First-principles data

crystal; symmetry; system; functional; theoretical band-gap energy [eV]
Zn₇S₄Se₃; R3m; R3m atomic arrangement with 29% mixed pairs; PBE0; 3.24